hexagonal intermetallic YNi3Al2 (P6/mmm)
functional: r2SCAN meta-GGA
enthalpy of formation: -0.60 eV per atom

tetragonal bismuth cobalt iron oxide (Bi2CoFeO6) (P4mm)
functional: r2SCAN+U
enthalpy of formation: -1.40 eV per atom